DFT results

We ran DFT-LDA on V2MoCr (Fm-3m) and found that its lowest zone-center optical phonon frequency (negative if imaginary) is 250.8 cm⁻¹.

When NbW2Mo3 (Amm2) is calculated with PET-OMAD-S (machine-learned potential), the volume per atom is 15.8 A^3/atom.

When AlB3NAs3 (Pm) is calculated with SCAN, the mean density of states in a window of roughly ±0.2 eV centred on EF is 0.214 states/eV per atom.

When Ti2Ge2O7 (C2/m) (using the Ti2Si2O7 cell parameters) is calculated with PBEsol+DMFT, the largest paramagnetic-state d-shell local moment at long times is 0.958 Bohr magnetons and the max. d-shell μ_inst is 1.321 Bohr magnetons.

When Ti5Sn (Cmmm) is calculated with HSE06 hybrid DFT, the computed band gap is 0.00 eV.

When MoZrTa2Si2 (Fmm2) is calculated with PET-MAD-S 1.6 (machine-learned potential), the shear modulus (VRH average) is 94.38 GPa, the E_VRH is 236.4 GPa, the Poisson's ratio from the Hill-averaged bulk and shear moduli is 0.252, the longitudinal sound velocity vl (polycrystalline) is 5.267 km/s, the transverse sound velocity vt of the polycrystalline aggregate is 3.031 km/s and the Debye temperature from elastic constants is 395.2 K.

When Cs2ZnH4 (I4/mmm) is calculated with DSH, the computed direct band gap is 3.817 eV.

We ran HSE06 hybrid DFT on Pd4AuSn (C2/m) (uniaxially strained by +1.5% along [001]) and found that its computed band gap is 0.00 eV.

When L12 Ni3Ge (Pm-3m) (+0.8% uniaxial strain along [111]) is calculated with WC, the computed band gap is 0.00 eV.

When SrH2GeO2BrCl (Cm) is calculated with HSE06 hybrid DFT, the computed direct band gap is 3.944 eV.

We ran GFN1-xTB (tight binding) on In5ScN6 (P31m) and found that its shear modulus (VRH average) is 27.15 GPa, its E_VRH is 73.19 GPa, its elastic stiffness constant C11 is 133.1 GPa, its elastic stiffness constant C12 is 69.56 GPa, its elastic stiffness constant C13 is 48.33 GPa and its elastic stiffness constant C33 is 125.3 GPa.

We ran DFT-LDA on RbNaBr2 (R-3m) (remark: without LO-TO splitting) and found that its ω_max(Γ) is 163 cm⁻¹.

We ran DFT-LDA on ilmenite-type zinc metagermanate and found that its volume per atom is 9.6 A^3/atom.

When HfW3 (P4/mmm) is calculated with OFR2, the mean density of states in a window of roughly ±0.2 eV centred on EF is 0.819 states/eV per atom and the avg. Fermi velocity vF is 5.714 10⁵ m/s.

We ran HSE06 hybrid DFT on Sr2PbSnO6 (P21/c) and found that its computed direct band gap is 2.384 eV.

When Mg2ZnO3 (I4/mmm) (uniaxially strained by +0.8% along [001]) is calculated with DFT (PBEsol), the total energy per atom referenced to zero strain is 0.301 meV per atom and the uniaxial stress σ (positive in tension) is 1.665 GPa.

We ran PBEsol+D3(BJ) on cubic magnesium silicide (uniaxially strained by -2.4% along [001]) and found that its total energy per atom referenced to zero strain is 4.362 meV per atom and its uniaxial stress σ (positive in tension) is -2.848 GPa.

When CsZn4P2As (P4/mmm) is calculated with r2SCAN meta-GGA, the directional harmonic mean hole mass ⟨1/mh*⟩⁻¹ is 0.334 m₀.

We ran HSE06 hybrid DFT on AuBiS2 (R-3m) and found that its computed band gap is 1.34 eV.

We ran r²SCAN+SOC on ZnSc2Hf (P4/mmm) and found that its mean density of states in a window of roughly ±0.2 eV centred on EF is 0.890 states/eV per atom and its avg. Fermi velocity vF is 2.486 10⁵ m/s.

We ran HSE06 hybrid DFT on potassium hexafluorotantalate (KTaF6) (P42/mcm) and found that its computed band gap is 8.54 eV.

When VIrMn (P63/mmc) is calculated with PBEsol+SOC, the mean density of states in a window of roughly ±0.2 eV centred on EF is 1.050 states/eV per atom.

We ran r²SCAN+D3(BJ)-ATM on Mg2PtGaO6 (R3) and found that its mean density of states in a window of roughly ±0.4 eV centred on EF is 0.439 states/eV per atom.

We ran PET-OMat-S (machine-learned potential) on Rb2CaMgBi2 (P-4m2) and found that its shear modulus (VRH average) is 10.32 GPa, its E_VRH is 25.75 GPa, its elastic stiffness constant C11 is 35.62 GPa, its elastic stiffness constant C12 is 7.66 GPa, its elastic stiffness constant C13 is 10.61 GPa and its elastic stiffness constant C33 is 24.88 GPa.

When SrZrO2Se (P4mm) is calculated with rSCAN (remark: doubtful), the directional harmonic mean hole mass ⟨1/mh*⟩⁻¹ is 0.984 m₀.

When Hg2PbGeP4 (I-4) is calculated with PET-OMat-S (machine-learned potential) (remark: without LO-TO splitting), the ω_max(Γ) is 327 cm⁻¹.

When ZrCo3B (Pm-3m) is calculated with MACE-MPA-0 (machine-learned potential), the shear modulus (VRH average) is 90.85 GPa, the E_VRH is 236.6 GPa, the elastic stiffness constant C11 is 389.0 GPa, the elastic stiffness constant C12 is 104.7 GPa, the elastic stiffness constant C44 is 66.79 GPa and the Poisson's ratio from the Hill-averaged bulk and shear moduli is 0.302.

When L12 Pt3In (Pm-3m) (uniaxially strained by +0.75% along [111]) is calculated with PET-OMAD-S (machine-learned potential) (remark: without LO-TO splitting), the ω_max(Γ) is 184 cm⁻¹.

We ran TM on La2Ir2Ag (Immm) and found that its mean density of states in a window of roughly ±0.2 eV centred on EF is 0.668 states/eV per atom.

We ran PET-OMAD-S (machine-learned potential) on ZrWGe2Si2 (C2/m) and found that its lowest zone-center optical phonon frequency (negative if imaginary) is 143.2 cm⁻¹.

When CrRu2Pb (R-3m) is calculated with DFT (PBEsol), the elastic stiffness constant C33 is 367.0 GPa, the elastic stiffness constant C44 is 84.53 GPa, the frequency of the highest optical mode at Γ in the computed cell is 216.7 cm⁻¹, the highest spin moment of any atom is 2.442 Bohr magnetons, the Poisson's ratio from the Hill-averaged bulk and shear moduli is 0.306 and the longitudinal sound velocity vl (polycrystalline) is 5.188 km/s.

We ran DFT (PBEsol) on ScAlF6 (Fm-3m) and found that its volume per atom is 13.9 A^3/atom.